Calculated properties

Compound  System  Theory  Remark  Result
bare Cu(100) substrate  ordered monolayer of the thiol C18H38S (R-SH → RS* + ½ H2, R = octadecyl)  r2SCAN+rVV10 on rev-vdW-DF2 geometries  not checked against measurements; without the metal adatoms that real thiolates bind; a small difference, which magnifies errors  differential reaction energy per molecule from 3.94 to 4.51 molecules/nm² (negative = favorable) -2.7 eV; differential reaction energy per molecule from 4.51 to 5.26 molecules/nm² (negative = favorable) -3.4 eV
(101) face of α-cristobalite (SiO2) bearing 4.9 single silanol groups per square nanometre  ordered monolayer of the silanetriol C11H26O3Si (O-H* + R-Si(OH)3 → O-Si(OH)2R* + H2O, R = undecyl)  optB88-vdW on rev-vdW-DF2 geometries  not checked against measurements; the silanes aren't cross-linked; a small difference, which magnifies errors  differential reaction energy per molecule from 2.45 to 4.90 molecules/nm² (negative = favorable) -2.0 eV
clean tungsten (110) surface  inhibitor layer of methanesulfonic acid (bound by MeSO3H → CH3SO3* + ½ H2), surface cell area 1.48 nm²  r2SCAN+rVV10  this method missed its lab check on layers' densities and losses  coverage-dependent reaction energy per added molecule (4 to 4.7 molecules per nm²) -2.41 eV; coverage-dependent reaction energy per added molecule (4.7 to 5.4 molecules per nm²) -1.95 eV; coverage-dependent reaction energy per added molecule (5.4 to 6.1 molecules per nm²) -0.71 eV; coverage-dependent reaction energy per added molecule (6.1 to 6.7 molecules per nm²) 1.38 eV
alpha-phase Al2O3 with a clean exposed (0001) plane  ordered monolayer of the sulfonic acid C8H18O3S (R-SO3H → RSO3* + H*, R = octyl, H* on a surface anion)  r2SCAN+rVV10 on rev-vdW-DF2 geometries  not checked against measurements; a small difference, which magnifies errors  differential reaction energy per molecule from 2.56 to 3.41 molecules/nm² (negative = favorable) -3.9 eV; differential reaction energy per molecule from 3.41 to 5.11 molecules/nm² (negative = favorable) -2.4 eV
amorphous HfO2 surface with an OH density of 6.7 nm⁻²  inhibitor layer of 1,3-dimethylimidazol-2-ylidene (bound by IMe + H* → C5H9N2*), surface cell area 1.19 nm²  HSE06-D3(BJ)//r2SCAN+rVV10  r2SCAN+rVV10 missed its lab check on layers' densities and losses; one more molecule would fit; one patch of a glass that a learned potential made  coverage-dependent reaction energy per added molecule (0 to 0.8 molecules per nm²) -1.92 eV; coverage-dependent reaction energy per added molecule (0.8 to 1.7 molecules per nm²) -1.11 eV